DFT results

| crystal | space group | method | shear modulus (VRH average) [GPa] | E_Hill [GPa] | Poisson's ratio (Voigt–Reuss–Hill average) | longitudinal sound speed in the polycrystalline material [km/s] | polycrystalline transverse sound velocity [km/s] | Debye temperature from elastic constants [K] |
|---|---|---|---|---|---|---|---|---|
| Ta3Mo2Rh | Cmmm | PET-OMAD-S (machine-learned potential) | 88.55 | 235.2 | 0.328 | 4.895 | 2.478 | 327.7 |